{"formula": "Cd3ZnSe4", "sg": "P-43m", "case": "Li substituting for Zn, 1 in 4", "xc": "HSE06 hybrid DFT", "calculated widest gap near the Fermi level [eV]": 1.794, "calculated gap between filled and empty levels [eV]": 0.000}
{"formula": "Pb₂Sn₄S₃Se₃", "sg": "P3̄m1", "xc": "r2SCAN meta-GGA", "volume [Å³ per atom]": 26.5}